Calculated properties

## Ni3Ge2 [R-3m, no. 166], (0001) facet, 12.2-Å-thick slab
DFT (PBEsol) results
electronic DOS in a window of about ±0.2 eV centered on the Fermi energy: 0.615 states/eV per atom

## SrMgZn [P4/nmm], (001) surface, 8.0 Å film
HSE03 results
remark: doubtful
electronic DOS in a window of about ±0.2 eV centered on the Fermi energy: 0.724 states/eV per atom

## InMg6Ba2 [C2/m, no. 12], (100) facet, 10.6-Å-thick slab
r²SCAN+D3(BJ) results
remark: doubtful
electronic DOS in a window of about ±0.2 eV centered on the Fermi energy: 0.691 states/eV per atom

## Y2C [Fd-3m], (001) surface, 7.7 Å film
MS0 results
electronic DOS in a window of about ±0.2 eV centered on the Fermi energy: 0.458 states/eV per atom